First-principles data

According to r²SCAN, Au3 Ca1 Si1 (P4/nmm, no. 129) has a bare intraband plasma frequency ħω_p of 5.53 eV, a minimum unscreened ħω_p over polarizations of 5.38 eV, a ħω of the lowest plasmon of 11.41 eV, a Q<sub>LSP</sub> (−ε′/ε″) at 633 nm of 0.70, a solar absorptance α<sub>s</sub> (opaque) of 36 % and a visible transmittance T<sub>vis</sub> at a film thickness of 10 nm of 35 %.
According to r²SCAN, Y5AuZn4 (P4/mmm) has a bare intraband plasma frequency ħω_p of 3.72 eV, a minimum unscreened ħω_p over polarizations of 3.16 eV, a ħω of the lowest plasmon of 12.59 eV, a solar absorptance α<sub>s</sub> (opaque) of 46 %, a visible transmittance T<sub>vis</sub> at a film thickness of 10 nm of 29 % and an energy width ΔE of the hyperbolic window of 0.00 eV.
At the r²SCAN level, Ti2NbV2B6 (Cmmm) shows a bare intraband plasma frequency ħω_p of 3.22 eV, a minimum unscreened ħω_p over polarizations of 2.70 eV, a ħω of the lowest plasmon of 22.61 eV, a solar absorptance α<sub>s</sub> (opaque) of 44 %, a visible transmittance T<sub>vis</sub> at a film thickness of 10 nm of 23 % and an energy width ΔE of the hyperbolic window of 0.00 eV.
According to r²SCAN, Ba1 In1 Ir1 Zn2 (P4/mmm, no. 123) has a bare intraband plasma frequency ħω_p of 3.03 eV, a minimum unscreened ħω_p over polarizations of 2.91 eV, a ħω of the lowest plasmon of 11.71 eV, a solar absorptance α<sub>s</sub> (opaque) of 61 %, a visible transmittance T<sub>vis</sub> at a film thickness of 10 nm of 32 % and an energy width ΔE of the hyperbolic window of 0.03 eV.
At the r²SCAN level, Ga4 Y1 Zr2 (I4/mmm, no. 139) shows a bare intraband plasma frequency ħω_p of 3.90 eV, a minimum unscreened ħω_p over polarizations of 3.22 eV, a ħω of the lowest plasmon of 14.79 eV, a solar absorptance α<sub>s</sub> (opaque) of 47 %, a visible transmittance T<sub>vis</sub> at a film thickness of 10 nm of 27 % and an energy width ΔE of the hyperbolic window of 0.00 eV.
According to r²SCAN, Ca1 Cu1 La1 (Cmcm, no. 63) has a bare intraband plasma frequency ħω_p of 3.03 eV, a minimum unscreened ħω_p over polarizations of 2.72 eV, a ħω of the lowest plasmon of 10.31 eV, a Q<sub>LSP</sub> (−ε′/ε″) at 633 nm of 0.82, a solar absorptance α<sub>s</sub> (opaque) of 37 % and a visible transmittance T<sub>vis</sub> at a film thickness of 10 nm of 47 %.
At the r²SCAN level, Cu1 Ga1 Nb1 (I4/mmm, no. 139) shows a bare intraband plasma frequency ħω_p of 3.83 eV, a minimum unscreened ħω_p over polarizations of 3.76 eV, a ħω of the lowest plasmon of 18.24 eV, a solar absorptance α<sub>s</sub> (opaque) of 47 %, a visible transmittance T<sub>vis</sub> at a film thickness of 10 nm of 24 % and an energy width ΔE of the hyperbolic window of 0.00 eV.
According to r²SCAN, ordered Hf<sub>2</sub>CTe<sub>0.5</sub>Se<sub>0.5</sub> (P-6m2, no. 187) has a bare intraband plasma frequency ħω_p of 3.29 eV, a minimum unscreened ħω_p over polarizations of 2.53 eV, a ħω of the lowest plasmon of 19.82 eV, a Q<sub>LSP</sub> (−ε′/ε″) at 633 nm of 0.07, a solar absorptance α<sub>s</sub> (opaque) of 49 % and a visible transmittance T<sub>vis</sub> at a film thickness of 10 nm of 37 %.
According to r²SCAN, LaMg2Pt (Cmcm) has a bare intraband plasma frequency ħω_p of 3.29 eV, a minimum unscreened ħω_p over polarizations of 2.23 eV, a ħω of the lowest plasmon of 11.22 eV, a Q<sub>LSP</sub> (−ε′/ε″) at 633 nm of 0.19, a solar absorptance α<sub>s</sub> (opaque) of 41 % and a visible transmittance T<sub>vis</sub> at a film thickness of 10 nm of 25 %.
According to r²SCAN, ordered SrMg<sub>0.5</sub>Zn<sub>3.5</sub> (P-4m2, no. 115) has a bare intraband plasma frequency ħω_p of 5.73 eV, a minimum unscreened ħω_p over polarizations of 4.88 eV, a ħω of the lowest plasmon of 10.93 eV, a Q<sub>LSP</sub> (−ε′/ε″) at 633 nm of 1.4, a solar absorptance α<sub>s</sub> (opaque) of 26 % and a visible transmittance T<sub>vis</sub> at a film thickness of 10 nm of 37 %.
At the r²SCAN level, AuSbAs (P213) shows a bare intraband plasma frequency ħω_p of 4.62 eV, a ħω of the lowest plasmon of 15.99 eV, a solar absorptance α<sub>s</sub> (opaque) of 39 %, a visible transmittance T<sub>vis</sub> at a film thickness of 10 nm of 16 % and a mean imaginary part of the interband dielectric function from 800 to 2500 nm of 34.
At the r²SCAN level, NbZnGa (Amm2) shows a bare intraband plasma frequency ħω_p of 2.70 eV, a minimum unscreened ħω_p over polarizations of 2.40 eV, a ħω of the lowest plasmon of 16.61 eV, a solar absorptance α<sub>s</sub> (opaque) of 45 %, a visible transmittance T<sub>vis</sub> at a film thickness of 10 nm of 18 % and an energy width ΔE of the hyperbolic window of 0.00 eV.
At the r²SCAN level, Ga1 Nb3 Ru4 (R-3m, no. 166) shows a bare intraband plasma frequency ħω_p of 2.50 eV, a minimum unscreened ħω_p over polarizations of 1.87 eV, a ħω of the lowest plasmon of 14.36 eV, a solar absorptance α<sub>s</sub> (opaque) of 42 %, a visible transmittance T<sub>vis</sub> at a film thickness of 10 nm of 12 % and an energy width ΔE of the hyperbolic window of 0.00 eV.
According to r²SCAN, Au2 Pd1 (R-3m, no. 166) has a bare intraband plasma frequency ħω_p of 6.61 eV, a Q<sub>LSP</sub> (−ε′/ε″) at 633 nm of 0.67, a solar absorptance α<sub>s</sub> (opaque) of 31 %, a visible transmittance T<sub>vis</sub> at a film thickness of 10 nm of 30 %, an energy width ΔE of the hyperbolic window of 0.00 eV and a mean imaginary part of the interband dielectric function from 800 to 2500 nm of 30.
At the r²SCAN level, Mn1 Ru1 Ta2 (P4/mmm, no. 123) shows a bare intraband plasma frequency ħω_p of 5.01 eV, a minimum unscreened ħω_p over polarizations of 4.96 eV, a ħω of the lowest plasmon of 23.08 eV, a solar absorptance α<sub>s</sub> (opaque) of 44 %, a visible transmittance T<sub>vis</sub> at a film thickness of 10 nm of 13 % and an energy width ΔE of the hyperbolic window of 0.00 eV.
At the r²SCAN level, Ba2 In1 Rh2 (C2/c, no. 15) shows a bare intraband plasma frequency ħω_p of 2.60 eV, a minimum unscreened ħω_p over polarizations of 2.01 eV, a ħω of the lowest plasmon of 10.09 eV, a solar absorptance α<sub>s</sub> (opaque) of 48 %, a visible transmittance T<sub>vis</sub> at a film thickness of 10 nm of 27 % and an energy width ΔE of the hyperbolic window of 0.00 eV.
At the r²SCAN+rVV10 level, Au2Bi3 (P21/m) shows a bare intraband plasma frequency ħω_p of 5.26 eV, a minimum unscreened ħω_p over polarizations of 3.98 eV, a ħω of the lowest plasmon of 10.52 eV, a Q<sub>LSP</sub> (−ε′/ε″) at 633 nm of 0.79, a solar absorptance α<sub>s</sub> (opaque) of 27 % and a visible transmittance T<sub>vis</sub> at a film thickness of 10 nm of 22 %.
According to r²SCAN, Ba5 La1 Pt4 (C2/m, no. 12) has a bare intraband plasma frequency ħω_p of 2.37 eV, a minimum unscreened ħω_p over polarizations of 2.22 eV, a ħω of the lowest plasmon of 6.55 eV, a Q<sub>LSP</sub> (−ε′/ε″) at 633 nm of 0.08, a solar absorptance α<sub>s</sub> (opaque) of 56 % and a visible transmittance T<sub>vis</sub> at a film thickness of 10 nm of 56 %.
According to r²SCAN, Ba1 Ir1 Mg1 Zn2 (P4/mmm, no. 123) has a bare intraband plasma frequency ħω_p of 4.35 eV, a minimum unscreened ħω_p over polarizations of 4.27 eV, a ħω of the lowest plasmon of 10.22 eV, a solar absorptance α<sub>s</sub> (opaque) of 57 %, a visible transmittance T<sub>vis</sub> at a film thickness of 10 nm of 44 % and an energy width ΔE of the hyperbolic window of 0.00 eV.
According to r²SCAN, Mg1 Ni1 Y1 Zn1 (F-43m, no. 216) has a bare intraband plasma frequency ħω_p of 3.59 eV, a minimum unscreened ħω_p over polarizations of 3.53 eV, a ħω of the lowest plasmon of 12.95 eV, a Q<sub>LSP</sub> (−ε′/ε″) at 633 nm of 0.69, a solar absorptance α<sub>s</sub> (opaque) of 37 % and a visible transmittance T<sub>vis</sub> at a film thickness of 10 nm of 47 %.
At the r²SCAN level, Rh2 Sc1 Sn1 (I4/mmm, no. 139) shows a bare intraband plasma frequency ħω_p of 4.80 eV, a minimum unscreened ħω_p over polarizations of 2.55 eV, a ħω of the lowest plasmon of 13.95 eV, a solar absorptance α<sub>s</sub> (opaque) of 47 %, a visible transmittance T<sub>vis</sub> at a film thickness of 10 nm of 27 % and an energy width ΔE of the hyperbolic window of 0.12 eV.
At the r²SCAN level, Ge2 La1 Pt3 (P6<sub>3</sub>/mmc, no. 194) shows a bare intraband plasma frequency ħω_p of 5.16 eV, a minimum unscreened ħω_p over polarizations of 3.07 eV, a ħω of the lowest plasmon of 13.64 eV, a Q<sub>LSP</sub> (−ε′/ε″) at 633 nm of 0.14, a solar absorptance α<sub>s</sub> (opaque) of 41 % and a visible transmittance T<sub>vis</sub> at a film thickness of 10 nm of 35 %.
At the r²SCAN level, YbCoGe2 (Cmcm) shows a bare intraband plasma frequency ħω_p of 4.04 eV, a minimum unscreened ħω_p over polarizations of 3.15 eV, a ħω of the lowest plasmon of 16.45 eV, a Q<sub>LSP</sub> (−ε′/ε″) at 633 nm of 0.19, a solar absorptance α<sub>s</sub> (opaque) of 45 % and a visible transmittance T<sub>vis</sub> at a film thickness of 10 nm of 43 %.
According to r²SCAN, Al1 Hf1 Mo1 (Amm2, no. 38) has a bare intraband plasma frequency ħω_p of 2.45 eV, a minimum unscreened ħω_p over polarizations of 2.28 eV, a Q<sub>LSP</sub> (−ε′/ε″) at 633 nm of 0.08, a solar absorptance α<sub>s</sub> (opaque) of 39 %, a visible transmittance T<sub>vis</sub> at a film thickness of 10 nm of 18 % and a mean imaginary part of the interband dielectric function from 800 to 2500 nm of 49.